[HSE06@PBE] wurtzite ZnSe (P63mc), (11-20) surface, 6.1 Å film: valence band maximum below the vacuum level = 6.62 eV [expt.: ZnSe (F-43m): ionisation energy = 6.76 eV]
[PBE] RuPdGe₂ (P2₁), (1 0 0) facet, 4.9 Å thick film: valence band maximum below the vacuum level = 4.63 eV
[PBEsol] 2H-Ge, (101̄0) facet, H-capped slab of thickness 13.9 Å: valence band maximum below the vacuum level = 4.19 eV
[TPSS] GeSe₂ (Fdd2), (0 1 0) facet, 21.6 Å thick film: valence band maximum below the vacuum level = 5.91 eV
[rev-vdW-DF2] BN (P-6m2), sheet, 1 layer: valence band maximum below the vacuum level = 5.98 eV
[r2SCAN] Na₄SSe (P4/mmm), (1 0 1) facet, 3.8 Å thick film: valence band maximum below the vacuum level = 4.10 eV
[PBEsol] SnZrO₄, freestanding sheet: valence band maximum below the vacuum level = 8.02 eV
[r²SCAN+D3(BJ)] SnSSe (P6₃mc), freestanding sheet, 1-layer slab (remark: doubtful): valence band maximum below the vacuum level = 6.65 eV
[optB86b-vdW] InGaSSe (R3m), sheet, 2 layers: valence band maximum below the vacuum level = 5.96 eV
[HSE06@PBE] Mg5ZnO6, (100) film, about 13 Å thick, with Sn for the outermost Mg: valence band maximum below the vacuum level = 5.55 eV
[HSEsol] In₂TeSe, freestanding sheet (remark: doubtful): valence band maximum below the vacuum level = 5.97 eV
[SCAN] Bi₂O₂S (I4/mmm), (1 0 0) facet, 3.8 Å thick film: valence band maximum below the vacuum level = 5.19 eV